First-principles data

Task: estimate the DFT (r2SCAN) result for Sn4Cu2La3 (space group C2/m).
Answer: density of electronic states g(E) within roughly 0.2 eV on either side of the Fermi level 0.427 states/eV per atom, shear modulus (VRH average) 40.39 GPa, VRH Young's modulus 101.0 GPa, Poisson's ratio (Voigt–Reuss–Hill average) 0.250, longitudinal wave speed cL in a polycrystal 4.152 km s⁻¹ and polycrystalline transverse sound velocity 2.397 km s⁻¹

Q: What does BEEF-vdW give for WGe2 (space group I4/mmm)?
A: The density of electronic states g(E) within roughly 0.2 eV on either side of the Fermi level is 0.303 states/eV per atom, the Fermi velocity averaged over the Fermi surface is 4.489 10⁵ m/s and the ΔE (vs. P6222 phase) is -85.18 meV/atom.